First-principles data

crystal & space group & system & functional & remark & result \\
\hline
U2Ir2Sn & P4/mbm & (100) surface, 3.8 Å film & r²SCAN & doubtful: it includes the strain energy of another functional's geometry & surface energy 1.65 J/m2 \\
SiBiTe$_{3}$ & - & tin-for-bismuth substitution in a sheet, dopant: Sn, 25% & PBEsol+D3(BJ) & - & work function 4.91 eV \\
Pb$_{3}$Sn$_{2}$S$_{3}$Se$_{2}$ & Cm & - & PBEsol & - & theoretical gap between filled and empty levels 0.024 eV \\
hafnium selenide Hf$_{3}$Se & I$\bar{4}$ & - & MACE-MPA-0 (machine-learned potential) & without LO-TO splitting & highest zone-center phonon 178 cm-1 \\
GeSi$_{3}$C$_{3}$Sn & Amm2 & (010) facet, 17.2 Å thick film & PBEsol & - & surface energy 1.40 J/m2 \\
barium gold germanide BaAuGe & P2$_{1}$3 & aluminum-for-germanium substitution, 1 out of 8 & PBEsol & - & density of states within about 0.4 eV of the Fermi level 0.483 states/eV per atom \\
Cr3Si-type Nb$_{3}$Rh & - & nickel-for-rhodium substitution, 1 out of 8 & HSE06 & - & substitution energy 1.52 eV \\
MnSn$_{2}$O$_{2}$Cl$_{2}$ & - & sulfur-for-chlorine substitution in a sheet, 1 out of 10 & AM05 & not the ground state; doubtful & work function 4.47 eV \\